{"formula": "CaNiGe2", "sg": "Cmcm", "xc": "PBEsol+DMFT", "largest screened d-shell local moment in the paramagnetic phase [μ_B]": 0.045, "max. d-shell μ_inst [μ_B]": 0.961, "ratio of the quasiparticle effective mass to the band mass": 1.103}
{"formula": "orthorhombic WRu", "sg": "Pmma", "xc": "PBEsol+DMFT", "largest screened d-shell local moment in the paramagnetic phase [μ_B]": 0.058, "max. d-shell μ_inst [μ_B]": 1.520, "ratio of the quasiparticle effective mass to the band mass": 1.071}
{"formula": "orthorhombic Ag2MnGaSe4", "sg": "Ama2", "xc": "PBEsol+DMFT", "largest screened d-shell local moment in the paramagnetic phase [μ_B]": 4.393, "max. d-shell μ_inst [μ_B]": 4.447}
{"formula": "tetragonal YMn2Al2", "sg": "I4/mmm", "xc": "PBEsol+DMFT", "remark": "not the ground state", "largest screened d-shell local moment in the paramagnetic phase [μ_B]": 2.745, "max. d-shell μ_inst [μ_B]": 3.126}
{"formula": "Hf2Co6B", "sg": "Fm-3m", "case": "-0.75% biaxial strain in the (001) plane", "xc": "PBEsol+DMFT", "largest screened d-shell local moment in the paramagnetic phase [μ_B]": 0.242, "max. d-shell μ_inst [μ_B]": 1.414, "ratio of the quasiparticle effective mass to the band mass": 1.520}
{"formula": "orthorhombic Zr2TaNbGe2", "sg": "Immm", "case": "-2.4% equibiaxial strain in (001)", "xc": "PBEsol+DMFT", "largest screened d-shell local moment in the paramagnetic phase [μ_B]": 0.024, "max. d-shell μ_inst [μ_B]": 1.689, "ratio of the quasiparticle effective mass to the band mass": 1.024}
{"formula": "cubic MgLa3Ru", "sg": "Pm-3m", "xc": "PBEsol+DMFT", "largest screened d-shell local moment in the paramagnetic phase [μ_B]": 0.057, "max. d-shell μ_inst [μ_B]": 1.446, "ratio of the quasiparticle effective mass to the band mass": 1.013}
{"formula": "D022 VPt3", "sg": "I4/mmm", "case": "+0.75% equibiaxial strain in (100)", "xc": "PBEsol+DMFT", "largest screened d-shell local moment in the paramagnetic phase [μ_B]": 0.677, "max. d-shell μ_inst [μ_B]": 1.984, "ratio of the quasiparticle effective mass to the band mass": 1.421}
{"formula": "monoclinic VPtSe3Te", "sg": "Cm", "case": "+3% equibiaxial strain in (100)", "xc": "PBEsol+DMFT", "largest screened d-shell local moment in the paramagnetic phase [μ_B]": 1.346, "max. d-shell μ_inst [μ_B]": 2.109}
{"formula": "cubic MnRuRhGe", "sg": "F-43m", "case": "-3% equibiaxial strain in (001)", "xc": "PBEsol+DMFT", "largest screened d-shell local moment in the paramagnetic phase [μ_B]": 3.565, "max. d-shell μ_inst [μ_B]": 3.729}
{"formula": "Ti2CrIr2CuGa2", "sg": "P-4m2", "case": "P-4m2 order with 33% unlike pairs", "xc": "PBEsol+DMFT", "largest screened d-shell local moment in the paramagnetic phase [μ_B]": 0.758, "max. d-shell μ_inst [μ_B]": 1.988, "ratio of the quasiparticle effective mass to the band mass": 1.354}
{"formula": "tetragonal La2FeIr4Sn3", "sg": "P-4m2", "xc": "PBEsol+DMFT", "largest screened d-shell local moment in the paramagnetic phase [μ_B]": 2.494, "max. d-shell μ_inst [μ_B]": 2.734}
{"formula": "RuCo5", "sg": "P-62m", "xc": "PBEsol+DMFT", "largest screened d-shell local moment in the paramagnetic phase [μ_B]": 0.635, "max. d-shell μ_inst [μ_B]": 1.607, "ratio of the quasiparticle effective mass to the band mass": 1.948}
{"formula": "cubic CuIrCoSn", "sg": "F-43m", "xc": "PBEsol+DMFT", "largest screened d-shell local moment in the paramagnetic phase [μ_B]": 0.443, "max. d-shell μ_inst [μ_B]": 1.455, "ratio of the quasiparticle effective mass to the band mass": 1.663}
{"formula": "tetragonal Fe4Ir2GaSn", "sg": "P-4m2", "case": "cell parameters taken from Fe4Ir2GaGe", "xc": "PBEsol+DMFT", "largest screened d-shell local moment in the paramagnetic phase [μ_B]": 2.593, "max. d-shell μ_inst [μ_B]": 2.785}
{"formula": "orthorhombic WMn2B4", "sg": "Immm", "case": "+4.5% equibiaxial strain in (010)", "xc": "PBEsol+DMFT", "largest screened d-shell local moment in the paramagnetic phase [μ_B]": 1.429, "max. d-shell μ_inst [μ_B]": 2.316}
{"formula": "trigonal SrNb2S6", "sg": "P-31m", "xc": "PBEsol+DMFT", "largest screened d-shell local moment in the paramagnetic phase [μ_B]": 0.045, "max. d-shell μ_inst [μ_B]": 1.609}
{"formula": "rhombohedral CsCrTe2", "sg": "R3m", "case": "under 1.5 GPa pressure", "xc": "PBEsol+DMFT", "largest screened d-shell local moment in the paramagnetic phase [μ_B]": 3.350, "max. d-shell μ_inst [μ_B]": 3.552}
{"formula": "monoclinic RbRh3O6", "sg": "C2/m", "xc": "PBEsol+DMFT", "largest screened d-shell local moment in the paramagnetic phase [μ_B]": 0.225, "max. d-shell μ_inst [μ_B]": 1.277, "ratio of the quasiparticle effective mass to the band mass": 1.246}
{"formula": "tetragonal Ni2AgCu3", "sg": "P4/mmm", "xc": "PBEsol+DMFT", "largest screened d-shell local moment in the paramagnetic phase [μ_B]": 0.239, "max. d-shell μ_inst [μ_B]": 0.981, "ratio of the quasiparticle effective mass to the band mass": 1.790}
{"formula": "Fe9Se8", "sg": "Fm-3m", "xc": "PBEsol+DMFT", "largest screened d-shell local moment in the paramagnetic phase [μ_B]": 1.809, "max. d-shell μ_inst [μ_B]": 2.358, "ratio of the quasiparticle effective mass to the band mass": 4.562}
{"formula": "cubic RhSn", "sg": "P213", "xc": "PBEsol+DMFT", "largest screened d-shell local moment in the paramagnetic phase [μ_B]": 0.033, "max. d-shell μ_inst [μ_B]": 1.143, "ratio of the quasiparticle effective mass to the band mass": 1.099}
{"formula": "B11 TiAu", "sg": "P4/nmm", "xc": "PBEsol+DMFT", "largest screened d-shell local moment in the paramagnetic phase [μ_B]": 0.115, "max. d-shell μ_inst [μ_B]": 1.658, "ratio of the quasiparticle effective mass to the band mass": 1.152}
{"formula": "MnAlSn", "sg": "P4/nmm", "xc": "PBEsol+DMFT", "largest screened d-shell local moment in the paramagnetic phase [μ_B]": 2.102, "max. d-shell μ_inst [μ_B]": 2.685}
{"formula": "orthorhombic AuNi4", "sg": "Immm", "xc": "PBEsol+DMFT", "largest screened d-shell local moment in the paramagnetic phase [μ_B]": 0.376, "max. d-shell μ_inst [μ_B]": 1.039, "ratio of the quasiparticle effective mass to the band mass": 2.556}
{"formula": "monoclinic FeSO4", "sg": "C2/c", "case": "cell parameters taken from CuSO4", "xc": "PBEsol+DMFT", "largest screened d-shell local moment in the paramagnetic phase [μ_B]": 3.870, "max. d-shell μ_inst [μ_B]": 3.887}
{"formula": "tetragonal AgCo4", "sg": "I4/m", "case": "-3% equibiaxial strain in (001)", "xc": "PBEsol+DMFT", "largest screened d-shell local moment in the paramagnetic phase [μ_B]": 0.959, "max. d-shell μ_inst [μ_B]": 1.650, "ratio of the quasiparticle effective mass to the band mass": 2.701}
{"formula": "orthorhombic FeAg2", "sg": "Pnma", "xc": "PBEsol+DMFT", "largest screened d-shell local moment in the paramagnetic phase [μ_B]": 2.398, "max. d-shell μ_inst [μ_B]": 2.662}
{"formula": "KNi2Se2", "sg": "I4/mmm", "case": "on the lattice of KNi2S2", "xc": "PBEsol+DMFT", "largest screened d-shell local moment in the paramagnetic phase [μ_B]": 0.195, "max. d-shell μ_inst [μ_B]": 1.040, "ratio of the quasiparticle effective mass to the band mass": 1.601}
{"formula": "hexagonal LuCoPb", "sg": "P63/mmc", "xc": "PBEsol+DMFT", "largest screened d-shell local moment in the paramagnetic phase [μ_B]": 0.464, "max. d-shell μ_inst [μ_B]": 1.498, "ratio of the quasiparticle effective mass to the band mass": 1.742}
{"formula": "tetragonal TaFeGa5", "sg": "P4/mmm", "case": "-2.25% equibiaxial strain in (001)", "xc": "PBEsol+DMFT", "largest screened d-shell local moment in the paramagnetic phase [μ_B]": 0.166, "max. d-shell μ_inst [μ_B]": 1.651, "ratio of the quasiparticle effective mass to the band mass": 1.143}
{"formula": "MnPtO3", "sg": "R-3", "xc": "PBEsol+DMFT", "largest screened d-shell local moment in the paramagnetic phase [μ_B]": 4.789, "max. d-shell μ_inst [μ_B]": 4.811}